Computed values

When an isolated pair of neutral Co and Zr atoms (lowest electronic state found, classical scattering by the repulsive part of the potential, by centre-of-mass energy) is calculated with scalar-relativistic PBE0 (remark: not checked against measurements), the transport cross section at 100 eV is 3.54 Å², the transport cross section at 300 eV is 2.32 Å², the transport cross section at 1000 eV is 1.35 Å² and the transport cross section at 3000 eV is 0.709 Å².
When the Se–Ir pair (neutral atoms, isolated) (lowest electronic state found, classical scattering, repulsive part of the potential, vs. center-of-mass energy) is calculated with scalar-relativistic ωB97M-V (remark: not checked against measurements), the transport cross section at 100 eV is 4.73 Å², the transport cross section at 300 eV is 3.14 Å², the transport cross section at 1000 eV is 1.78 Å² and the transport cross section at 3000 eV is 0.991 Å².
When an isolated pair of neutral Ar and Mo atoms (lowest electronic state found, classical scattering by the repulsive part of the potential, by centre-of-mass energy) is calculated with scalar-relativistic PBE0 (remark: not checked against measurements), the transport cross section at 100 eV is 4.08 Å², the transport cross section at 300 eV is 2.45 Å², the transport cross section at 1000 eV is 1.26 Å² and the transport cross section at 3000 eV is 0.605 Å².
When the Te–Pb pair (neutral atoms, isolated) (lowest electronic state found, classical scattering, repulsive part of the potential, vs. center-of-mass energy) is calculated with scalar-relativistic Hartree-Fock (remark: not checked against measurements), the transport cross section at 100 eV is 6.17 Å², the transport cross section at 300 eV is 4.05 Å², the transport cross section at 1000 eV is 2.37 Å² and the transport cross section at 3000 eV is 1.31 Å².